| Formula | Symmetry | Functional | Result |
|---|---|---|---|
| Eu2Pd2Al | No. 43 | PET-OMat-S (machine-learned potential) | lowest zone-center optical phonon frequency (negative if imaginary) 59.60 cm-1 |
| Sc2TiC2 | No. 12 | PET-OMat-S (machine-learned potential) | lowest zone-center optical phonon frequency (negative if imaginary) 180.2 cm-1 |
| BS | No. 194 | DFT (LDA) | mean atomic volume 10 Å³/atom |
| Ba2ScBiO6 | No. 225 | DFT (r2SCAN) | electron effective mass 0.53 mₑ |